First-principles data

Compound & Symmetry & Case & measured & Functional & Remark & Calculated VBM–CBM gap [eV] \\
\hline
1T-HfS2 & P-3m1 & - & band gap 2.0 eV (indirect) & hybrid DFT (HSE06) & - & 1.84 \\
marcasite CoN2 & - & - & - & PBEsol+DMFT & - & 0.00 \\
monoclinic NiZr2GeSi & C2/m & +2.4% biaxial strain in the (001) plane & - & hybrid DFT (HSE06) & - & 0.00 \\
Mn2FePd6 & Fmmm & - & - & PBEsol+DMFT & not the ground state & 0.00 \\